First-principles data

Calculations on the InCl insertion step at the H3Si–SiH3 bond with CCSD(T) (PySCF, basis: cc-pV(T+d)Z) yield an ET − ES of the attacking species of 325.52 kJ mol⁻¹.

Calculations on the B(OCH3) insertion step at the H3C–SiH3 bond with CCSD(T) (PySCF, basis: def2-TZVPD) yield an ET − ES of the attacking species of 286.50 kJ mol⁻¹.

Calculations on the B(OH) insertion step at the H3C–SiH3 bond with CCSD(T) (Psi4, basis: def2-TZVPD) yield an ET − ES of the attacking species of 292.60 kJ mol⁻¹.